Q: What does r2SCAN+rVV10//rev-vdW-DF2 give for the reaction BH2Cl* → BH2* + Cl* on Mo(321) (remark: not checked against measurements)?
A: The ΔE of reaction with adsorbates at infinite separation is -1.68 eV.

Q: What does optB88-vdW//rev-vdW-DF2 give for CCHC(C)CHCHCC* → CCHCCHCHCC* + C* on Ru(0001) (remark: not checked against measurements)?
A: The ΔE of reaction with adsorbates at infinite separation is -0.05 eV.